| Crystal | Symmetry | Functional | Result |
|---|---|---|---|
| Ir$_{7}$VN$_{16}$ | P1 | DFT-HSE06 | calculated energy gap 0.00 eV |
| Rb$_{2}$AuCd | Cmcm | r2SCAN+rVV10 | calculated density 5.45 g cm⁻³; E$_{compound}$ − E$_{competing}$ phases 37 meV/atom; E$_{coh}$ 1.83 eV atom⁻¹; total DOS at the Fermi energy 0.43 per eV per atom |